First-principles data

crystal & case & functional & remark & result \\
\hline
H-Si(110) surface with each top Si atom singly terminated & etch step (*Si)(*SiH)2Si(OCH3) + HCl(g) → (*Si)(*SiH)SiCl(OCH3) + *SiH2 (HCl breaking the Si-Si chain bond), cell area 1.25 nm² & r²SCAN+rVV10 & - & zero-point correction to the activation barrier (from the adsorbed state) -0.06 eV; zero-point correction to the transition-state energy (relative to the separated reactants) -0.01 eV; zero-point correction to the adsorption energy before reaction 0.05 eV; zero-point correction to the reaction energy (from the separated reactants to the product) 0.07 eV \\
bare TiN(100) & reaction SiCl4 → SiCl3* + Cl* (dissociative adsorption), 1.16 nm² cell & r²SCAN+rVV10 & - & zero-point correction to the activation barrier (from the adsorbed state) -0.08 eV; zero-point correction to the transition-state energy (relative to the separated reactants) -0.06 eV; zero-point correction to the adsorption energy before reaction 0.02 eV; zero-point correction to the reaction energy (from the separated reactants to the product) -0.03 eV \\
clean AlAs(001)-c(4×4)β & reaction GaCl3(g) → GaCl2* + Cl* (dissociative adsorption) at the two atoms of one dimer (bare As and bare As), the dimer is the middle one of its block, 1.28 nm² cell & r²SCAN+rVV10 & - & zero-point correction to the activation barrier (from the adsorbed state) -0.02 eV; zero-point correction to the transition-state energy (relative to the separated reactants) 0.00 eV; zero-point correction to the adsorption energy before reaction 0.01 eV; zero-point correction to the reaction energy (from the separated reactants to the product) 0.01 eV \\
β-Si3N4(0001) with 6.0 NH2 and 6.0 NH per nm² & etch step (*N)SiF3 + HF(g) + H2O(g) → *NH + H2O(g) + SiF4(g) (HF breaking the last Si-N back bond, with H2O as the proton's relay; once the site has reacted with 2 HF; the site also has a dative bond), 1.50 nm² cell & r²SCAN+rVV10 & the reference surface relaxed to a lower form & zero-point correction to the activation barrier (from the adsorbed state) -0.16 eV; zero-point correction to the transition-state energy (relative to the separated reactants) 0.04 eV; zero-point correction to the reaction energy (from the separated reactants to the separated products) 0.09 eV \\
F-Ge(110) surface with each top Ge atom singly terminated & etch step (*Ge)(*GeF)2GeF + H2O(g) → (*Ge)(*GeF)GeF(OH) + *GeHF (H2O breaking the Ge-Ge chain bond), cell area 1.36 nm² & r²SCAN+rVV10 & - & zero-point correction to the activation barrier (from the adsorbed state) -0.16 eV; zero-point correction to the transition-state energy (relative to the separated reactants) -0.06 eV; zero-point correction to the adsorption energy before reaction 0.11 eV; zero-point correction to the reaction energy (from the separated reactants to the product) 0.02 eV \\
(101) face of α-cristobalite (SiO2) bearing 4.9 single silanols (≡Si–OH) per square nanometre & reaction B-O-H* + AlMe3 → B-O-AlMe2* + CH4 (next cycle's ligand exchange; following O-H* + BCl3 → O-BCl2* + HCl and then O-BCl2* + H2O → O-BCl(OH)* + HCl and then O-BCl(OH)* + H2O → O-B(OH)2* + HCl; the grafted B is bonded to one O of the surface), cell area 1.63 nm² & r²SCAN+rVV10 & - & zero-point correction to the activation barrier (from the adsorbed state) -0.11 eV; zero-point correction to the transition-state energy (relative to the separated reactants) -0.05 eV; zero-point correction to the adsorption energy before reaction 0.06 eV \\
bare monoclinic ZrO2(-111) & reaction ZnEt2 → ZnEt* + Et* (dissociative adsorption), 1.33 nm² cell & r²SCAN+rVV10 & the saddle may be that of another motion & zero-point correction to the activation barrier (from the adsorbed state) -0.02 eV; zero-point correction to the transition-state energy (relative to the separated reactants) -0.02 eV \\
α-AlF3(01-12) at its fivefold-coordinated site & ligand transfer F* + AlH(CH3)2 → H* + AlF(CH3)2, which hands H to a top Al atom (originally bonded to 5 F), 1.92 nm² supercell & r²SCAN+rVV10 & the saddle may be that of another motion & zero-point correction to the activation barrier (from the adsorbed state) 0.00 eV; zero-point correction to the transition-state energy (relative to the separated reactants) 0.07 eV \\
hydroxylated hexagonal La2O3(0001) surface with 10.0 OH/nm² & reaction O-AlMe2* + H2O → O-AlMe(OH)* + CH4 (co-reactant's ligand exchange; following O-H* + AlMe3 → O-AlMe2* + CH4; the grafted Al is bonded to one O and one OH of the surface), 1.20 nm² supercell & r²SCAN+rVV10 & - & zero-point correction to the activation barrier (from the adsorbed state) -0.10 eV; zero-point correction to the transition-state energy (relative to the separated reactants) 0.01 eV; zero-point correction to the adsorption energy before reaction 0.11 eV; zero-point correction to the reaction energy (from the separated reactants to the separated products) 0.03 eV \\
wurtzite ZnO(0001) with a bridging hydroxyl coverage of 5.6 OH/nm² & reaction O-In(NMe2)2* + H2O → O-In(NMe2)(OH)* + HNMe2 (co-reactant's ligand exchange; following O-H* + In(NMe2)3 → O-In(NMe2)2* + HNMe2; the grafted In is bonded to one O and one OH of the surface), 1.08 nm² supercell & r²SCAN+rVV10 & the polar slab has an unscreened field; the reference surface relaxed to a lower form & zero-point correction to the activation barrier (from an intermediate) -0.02 eV; zero-point correction to the transition-state energy (relative to the separated reactants) 0.09 eV; zero-point correction to the adsorption energy before reaction 0.15 eV; zero-point correction to the reaction energy (from the separated reactants to the separated products) 0.13 eV \\
otherwise clean AlSb(110) & reaction H* + H* → H2(g) (recombinative desorption) at two bonded surface atoms (Al-H and Sb-H), 1.61 nm² cell & r²SCAN+rVV10 & - & zero-point correction to the activation barrier -0.05 eV; zero-point correction to the reaction energy (to the separated products) -0.09 eV \\
H/GaN(000-1) & reaction InCH3(g) + H* → InH(CH3)* (insertion in a surface bond) at a surface N atom, H-covered to 0.75 monolayer, 1.05 nm² periodic surface cell & r²SCAN+rVV10 & - & zero-point correction to the activation barrier (from the adsorbed state) -0.16 eV; zero-point correction to the transition-state energy (relative to the separated reactants) -0.12 eV; zero-point correction to the adsorption energy before reaction 0.05 eV; zero-point correction to the reaction energy (from the separated reactants to the product) -0.06 eV \\